First-principles data

orthorhombic CrHf2N4Zr [Pmmm, No. 47] was studied in HSE12s, where its net magnetic moment equals 0.38 μB per atom.
monoclinic As2Bi3SbY6 [C2/m, No. 12] (at 2 GPa) was studied in DFT (r2SCAN), where its lattice constant a equals 18.75 Å, its lattice constant b equals 4.284 Å, its lattice constant c equals 8.624 Å, its density equals 7.063 g/cm³, its mean distance to the nearest neighbour equals 2.970 Å and its shortest distance from Sb to its first shell of neighbours equals 3.027 Å.
orthorhombic Cd2Eu [Imma, No. 74] was studied in DFT (PBEsol), where its volume equals 24.9 Å³ per atom.
Within DFT (PBEsol), trigonal CMgMoNb [P-3m1, No. 164] is found to have a formation energy of -0.17 eV per atom.
Within PET-OMat-S (machine-learned potential), tetragonal Ni5PdPtRu [P4/mmm, No. 123] is found to have a bulk modulus of 189 GPa.
Within DFT (PBEsol), Cs3Bi [P63/mmc] is found to have a volume of 55.7 Å³ per atom.
monoclinic MgO4SiZn [Cm, No. 8] was studied in DFT (PBEsol), where its onset of strong absorption (10 per μm) equals 4.366 eV, its reflectance at 589 nm equals 10.29 %, its refractive index at 589 nm equals 1.944, its extinction coefficient at 589 nm equals 0.000, its refractive index at 193 nm equals 2.032 and its extinction coefficient at 193 nm equals 0.436.
Within DFT (PBEsol), YPt2Ge2 [P4/nmm] (at 9 GPa) is found to have a lowest optical phonon at the zone centre (negative if imaginary) of 57.41 cm⁻¹.
cubic AuMo2Se4 [Fd-3m, No. 227] (on the lattice of Cr2AuSe4) was studied in N12, where its calculated band gap equals 0.00 eV.
Within hybrid DFT (HSE06), hexagonal GaNiV [P63/mmc, No. 194] is found to have a lowest optical phonon at the zone centre (negative if imaginary) of 71.33 cm⁻¹.
tetragonal Au5GeZn4 [P4/mmm, No. 123] was studied in DFT (PBEsol), where its bulk modulus equals 133 GPa.
Within N12-SX, SnZnGe2O6 [R3] (remark: doubtful: the result may have an error that comes from the set-up or the analysis) is found to have an onset of strong absorption (10 per μm) of 4.526 eV.